Simulation summary

[r2SCAN+rVV10] regular As-As bond near the Al2O3/As-terminated In0.5Ga0.5As(001) interface, 1.2 Å into the In0.5Ga0.5As from interface 1, the upper As-terminated (001) face of In0.5Ga0.5As against Al2O3, total charge 0, reaction: among the atoms of As-As + NH3, a step that breaks As-Al, O-Al and N-H and forms As-H (remark: one path at one site in one model; a more direct path may be much lower; not checked against measurements): energy of the transition state relative to the neutral site alone and NH3 in the gas = 0.73 eV